Simulation summary

ωB97M-V//r2SCAN+rVV10 predicts that the reaction [C5H13O2Si]* + Mo(cht)(CO)3 → [C5H13O2Si]Mo(cht)(CO)2* + CO (Mo(cht)(CO)3 = tricarbonyl(cycloheptatriene)molybdenum) at a full inhibitor layer of trimethoxy(propyl)silane (bound by Si(nPr)(OMe)3 + H* → SiC5H13O2* + CH4O; 2.8 per nm²) on OH-terminated amorphous SiO$_{2}$ (4.1 OH nm⁻²) (1.45 nm² supercell) (remark: not checked against measurements; an unconfirmed saddle; one patch of a glass that a learned potential made; the slab has a lower form) has a transition-state energy referenced to the reactants at infinite separation of 0.98 eV and an activation barrier from the adsorbed state of 1.63 eV.